According to PBEsol on rescaled r2SCAN geometries, a neutral boron monovacancy (V_B) in niobium diboride (space group P6/mmm, no. 191) (removed B referred to the pure element) (remark: not checked against measurements; the real crystal is probably full of vacancies, unlike this ideal one) has a formation enthalpy of 0.37 eV.
According to r2SCAN, a neutral tantalum monovacancy (V_Ta) in TiTaN2 (space group I4_1/amd, no. 141) (reconstructed, with one Ti atom moved from its own site to a site of Ta, removed Ta referred to the pure element) (remark: not checked against measurements; the real crystal is probably full of vacancies, unlike this ideal one) has a formation enthalpy of -0.79 eV.